First-principles data

Formula & Theory & Longest C–C bond in the adsorbed species [Å] & C–H bond distance in the adsorbate [Å] \\
\hline
cyclo-CH(CH2CH3)CH2CH2CH2CH2 adsorption structure on Ir(100) & rev-vdW-DF2 & 1.55 & 1.16 \\